* ZrN (zirconium(III) nitride) (Fm-3m), Li impurity, rich limits from the elemental reference phases or the onset of spontaneous vacancy formation, neglecting secondary compound phases: optB86b-vdW on r²SCAN geometries (remark: the same calculation in r2SCAN missed its lab check) activation energy for Zr-vacancy-mediated diffusion at equilibrium under Zr-rich conditions, referenced to the most stable site 6.24 eV, equilibrium activation energy Q for diffusion via Zr vacancies in the N-rich limit, measured from its lowest-energy site 3.42 eV